First-principles data

[DD-r²SCAN] m-hafnium(IV) oxide, point defect Ta_Hf, total spin moment of 1 μB in the 0 charge state and 2 μB in the -1 charge state (remark: such values missed their lab check): vertical emission energy for radiative electron capture at charge state 0 = 0.16 eV, vertical photoionisation energy for electron release from charge state -1 = 1.89 eV